DFT results

crystal  symmetry  system  method  remark  formation energy [eV]
Na1 Rb1 Se1  P4/nmm  neutral interstitial O (O_i), supercell size: 24 atoms, reference: pure elements  LAK  doubtful: it includes the strain energy of another functional's geometry  -1.20
ordered PbSe0.75Te0.25  I4/mmm  neutral Se-site vacancy (V_Se) (site 2 of 2), supercell size: 32 atoms, reference: pure elements  PET-MAD-S 1.6 (machine-learned potential)  -  2.90
N4 Nb2 Ta1 Ti1  P4mm  neutral N-site vacancy (V_N) (next to 1 Nb, 1 Ta and 4 Ti), supercell size: 32 atoms, reference: pure elements  PET-MAD-S 1.6 (machine-learned potential)  -  2.16
Ca1 Rb2 Se4 Zn2  C2/m  neutral interstitial Zn (Zn_i), supercell size: 36 atoms, reference: pure elements  SG4  doubtful: it includes the strain energy of another functional's geometry  1.83
Ca2 Co1 Cu1 N2  Pmmm  neutral Cu-on-Ca antisite defect (Cu_Ca), supercell size: 24 atoms, reference: pure elements  MACE-MPA-0 (machine-learned potential)  -  3.22
C1 Ge1 V2  R3m  neutral vanadium-site vacancy (v_V) (site 1 of 2), supercell size: 28 atoms, reference: pure elements  TM  doubtful: it includes the strain energy of another functional's geometry  3.11
ordered Mg0.5Hg0.5S  I-42d  neutral Hg-site vacancy (V_Hg), supercell size: 40 atoms, reference: pure elements  HSE06 hybrid DFT  doubtful: it includes the strain energy of another functional's geometry  4.26
I6 Rb1 Sc1 Tl2  R3  neutral I-site vacancy (V_I) (site 2 of 2), supercell size: 30 atoms, reference: pure elements  DFT (PBEsol)  -  2.61